{"compound": "α-cristobalite SiO2(101) with 4.9 single silanols per nm²", "system": "reaction O-Ta(NMe2)4* + NH2 → O-Ta(NMe2)3(NMeCH2)* + NH3 (hydrogen abstraction by a radical; following O-H* + Ta(NMe2)5 → O-Ta(NMe2)4* + HNMe2; the grafted Ta is bonded to one O of the surface), 1.63 nm² cell", "method": "r2SCAN+rVV10", "remark": "not checked against measurements; no other adsorption site was searched", "adsorption energy E_ads of the reactant (negative = exothermic) [eV]": -0.14}
{"compound": "β-Si3N4(0001) surface with 6.0 OH/nm² and 6.0 NH/nm²", "system": "reaction O-H* + Si2Cl6 → O-Si(SiCl3)Cl2* + HCl (first ligand exchange; SiCl3 = trichlorosilyl), 1.50 nm² supercell", "method": "rev-vdW-DF2//r2SCAN+rVV10", "remark": "not checked against measurements; a more strongly bound state lies off this path; the gas binds more strongly elsewhere, from where a barrier would be higher", "adsorption energy E_ads of the reactant (negative = exothermic) [eV]": -0.40}
{"compound": "Si0.5Ge0.5(100)-(2×1):Cl (one Cl per dimer atom)", "system": "etch step (*Si)2SiCl2 + Cl2(g) → (*Si)SiCl3 + *SiCl (Cl2 breaking the Si-Si back bond; once the site has reacted with 1 Cl2), 1.22 nm² surface cell, reaction at Si breaking its 2.33 Å bond, initial-state bond distances 2.04 Å (Cl), 2.06 Å (Cl), 2.33 Å (Si) and 2.33 Å (Si)", "method": "RPBE//r2SCAN+rVV10", "remark": "not checked against measurements; includes the strain of a crowded layer; one random arrangement of the alloy", "adsorption energy E_ads before reaction (negative = exothermic) [eV]": 0.09, "E(product) − E(separated reactants) [eV]": -1.30}
{"compound": "Ge(100)-(2×1), with one H on each dimer atom", "system": "reaction Ge-H* + ZrCl4 → Ge-Cl* + ZrHCl3 (ligand's swap with surface hydrogen), 1.28 nm² cell", "method": "HSE06-D3(BJ)//r2SCAN+rVV10", "remark": "not checked against measurements", "E_ads before reaction (negative = bound) [eV]": -0.81, "overall reaction energy, from separated reactants to separated products [eV]": 1.27, "product-complex energy relative to the separated reactants (products adsorbed, not yet desorbed) [eV]": 0.25, "E_des (product) [eV]": 1.02}
{"compound": "H-saturated Si(100)-2×1 (two H per dimer, one on each Si)", "system": "reaction Si-H* + MgCp2 → Si-C5H5* + MgH(C5H5) (ligand's swap with surface hydrogen), 1.18 nm² supercell", "method": "RPBE//r2SCAN+rVV10", "remark": "not checked against measurements", "adsorption energy E_ads of the reactant (negative = exothermic) [eV]": 0.34, "energy of the separated products relative to the separated reactants [eV]": 1.54, "reaction energy ΔE from non-interacting reactants to adsorbed products, desorption not included [eV]": 2.00, "energy cost of releasing the product molecule from the surface into the gas phase [eV]": -0.46}
{"compound": "clean (110)-oriented GaAs surface", "system": "reaction Te(C2H5)2(g) → TeC2H5* + C2H5* (dissociative adsorption; TeC2H5 goes to the Ga atom and C2H5 to the As atom) at two bonded surface atoms (bare Ga and bare As), 1.35 nm² surface cell", "method": "rev-vdW-DF2//r2SCAN+rVV10", "remark": "not checked against measurements", "E_ads before reaction (negative = bound) [eV]": -1.23, "energy of the product relative to the separated reactants [eV]": -1.35}
{"compound": "monoclinic HfO2(-111) bearing 2.3 terminal OH, 2.3 bridging OH and 2.3 H2O per nm² (hydroxylated)", "system": "reaction O-H* + Si2Cl6 → O-Si(SiCl3)Cl2* + HCl (first ligand exchange; SiCl3 = trichlorosilyl), 1.31 nm² supercell", "method": "HSE06-D3(BJ)//r2SCAN+rVV10", "remark": "not checked against measurements; includes a rearrangement of the surface; other bonds change too", "adsorption energy E_ads of the reactant (negative = exothermic) [eV]": -1.11}
{"compound": "otherwise H-covered 3C-SiC(001)-2×1", "system": "reaction C3H8(g) → CH(CH3)2* + H* (dissociative adsorption) at the two atoms of one dimer (bare Si and bare Si), 1.52 nm² cell", "method": "HSE06-D3(BJ)//r2SCAN+rVV10", "remark": "not checked against measurements", "E_ads before reaction (negative = bound) [eV]": -0.45, "energy of the product relative to the separated reactants [eV]": -2.86}
{"compound": "bare GaSb(110) slab", "system": "etch step *Ga + *SbH2 + HCl(g) → *Ga-Cl + SbH3(g) (HCl turning SbH2 into SbH3; once the site has reacted with 2 HCl), 1.58 nm² surface cell", "method": "HSE06-D3(BJ)//r2SCAN+rVV10", "remark": "not checked against measurements", "adsorption energy E_ads before reaction (negative = exothermic) [eV]": -0.48, "energy of the separated products relative to the separated reactants [eV]": 1.27, "reaction energy ΔE at the most favourable site found (isolated reactants to isolated products) [eV]": 0.16, "adsorbed product complex energy with respect to the isolated reactants [eV]": 0.14}
{"compound": "Sc2O3 (bixbyite), (111) surface, no adsorbates", "system": "ligand transfer O* + Hacac → O-H* + acac*, which hands acac to a top Sc atom (originally bonded to 5 O), 1.67 nm² surface cell", "method": "RPBE//r2SCAN+rVV10", "remark": "not checked against measurements", "E_ads before reaction (negative = bound) [eV]": 0.09, "E(product) − E(separated reactants) [eV]": -0.44, "reaction energy relative to the separated reactants, surface in its most stable configuration found [eV]": -1.10}
{"compound": "bare β-Ga2O3(010)", "system": "ligand transfer O* + NbCl5 → O-NbCl4* + Cl*, which hands Cl to a top Ga atom (originally bonded to 3 O), 1.37 nm² cell", "method": "r2SCAN+rVV10", "remark": "not checked against measurements; the surface is metastable, as it has a lower form", "E_ads before reaction (negative = bound) [eV]": -3.64}
{"compound": "clean rhodium (111) surface", "system": "reaction W(CO)6 → W(CO)5* + CO* (dissociative adsorption), 0.99 nm² surface cell", "method": "rev-vdW-DF2//r2SCAN+rVV10", "remark": "not checked against measurements; its electronic state is in doubt; r2SCAN+rVV10's magnetism here may be an artefact", "E_ads before reaction (negative = bound) [eV]": -2.65, "energy of the product relative to the separated reactants [eV]": -3.66}
{"compound": "clean InSb(110)", "system": "reaction Si2H6(g) → SiH3* + SiH3* (dissociative adsorption; SiH3 goes to the In atom and SiH3 to the Sb atom) at two bonded surface atoms (bare In and bare Sb), 1.80 nm² cell", "method": "r2SCAN+rVV10", "remark": "not checked against measurements", "E_ads before reaction (negative = bound) [eV]": -0.52, "energy of the product relative to the separated reactants [eV]": -0.66}
{"compound": "hydroxylated anatase TiO2(001) with 4.7 terminal OH/nm²", "system": "reaction O-H* + Ti(OEt)4 → O-Ti(OEt)3* + EtOH (first ligand exchange), 1.28 nm² surface cell", "method": "HSE06-D3(BJ)//r2SCAN+rVV10", "remark": "not checked against measurements", "E_ads before reaction (negative = bound) [eV]": -2.28, "reaction energy ΔE, separated reactants → separated products, at the most favorable site found [eV]": -1.65}
{"compound": "bare (110) surface of rutile SnO2", "system": "ligand transfer O* + CF4 → O-CF3* + F*, which hands F to a top Sn atom (originally bonded to 5 O), 1.29 nm² surface cell", "method": "RPBE//r2SCAN+rVV10", "remark": "not checked against measurements; sensitive to the slab's thickness", "E_ads before reaction (negative = bound) [eV]": 0.23, "E(product) − E(separated reactants) [eV]": -0.90}
{"compound": "clean iridium (111) surface", "system": "reaction Ti(NMe2)4 → Ti(NMe2)3* + NMe2* (dissociative adsorption), 1.02 nm² surface cell", "method": "RPBE//r2SCAN+rVV10", "remark": "not checked against measurements", "E_ads before reaction (negative = bound) [eV]": 0.71, "energy of the product relative to the separated reactants [eV]": 0.49, "ΔE_rxn from the separated reactants to the product, at the most favourable site found [eV]": 0.51}
{"compound": "chlorinated α-Al2O3(0001) with 5.1 terminal Cl and 5.1 bridging OH per nm²", "system": "reaction O-H* + BCl3 → O-BCl2* + HCl (first ligand exchange), 1.37 nm² supercell", "method": "HSE06-D3(BJ)//r2SCAN+rVV10", "remark": "not checked against measurements", "adsorption energy E_ads of the reactant (negative = exothermic) [eV]": -0.27, "ΔE_rxn (separated reactants → separated products, best site found) [eV]": 0.85}
{"compound": "clean ruthenium (0001) surface", "system": "reaction Pt(MeCp)Me3 → Pt(MeCp)Me2* + Me* (dissociative adsorption), 1.01 nm² surface cell", "method": "rev-vdW-DF2//r2SCAN+rVV10", "remark": "not checked against measurements", "E_ads before reaction (negative = bound) [eV]": -1.39}
{"compound": "bare monoclinic ZrO2(-111)", "system": "ligand transfer O* + BBr3 → O-BBr2* + Br*, which hands Br to a top Zr atom (originally bonded to 6 O), 1.33 nm² cell", "method": "HSE06-D3(BJ)//r2SCAN+rVV10", "remark": "not checked against measurements", "E_ads before reaction (negative = bound) [eV]": -3.45}